DFT results

AgMg₂Ni(110) slab (space group P4/mmm, #123), 10.8 Å slab
functional: LDA
density of states N(E) averaged over approximately EF ± 0.2 eV: 0.462 states/eV per atom

AgAl(100) slab (space group C2/m, #12), 12.2 Å slab
functional: r2SCAN
density of states N(E) averaged over approximately EF ± 0.2 eV: 0.362 states/eV per atom

Al₄CoCuRu₂, (110) surface slab, roughly 8 angstroms thick
functional: LDA
density of states N(E) averaged over approximately EF ± 0.2 eV: 0.641 states/eV per atom
highest spin moment of any atom: 0.002 μ_B

Cu₂Hf₂Pd (space group P4/mbm, #127)
functional: PBEsol
density of states N(E) averaged over approximately EF ± 0.2 eV: 0.771 states/eV per atom